Calculated properties

Task: estimate the r²SCAN+rVV10 result for the band of the torsion of SeH bonded to Hf (one mode per cell) at the reacting site after the step O-HfCl3* + H2Se → O-HfCl2(SeH)* + HCl (earlier: HfCl4 binds at O-H and loses Cl as HCl) on SiO2(101) (α-cristobalite, 4.9 single silanols/nm²) (cell area 1.6 nm²) (remark: not checked against measurements; the product may have lower forms; less sure, as it couples to atoms that were held).
Answer: absolute IR intensity A per cell (E-field perpendicular to the surface) 0.0 km/mol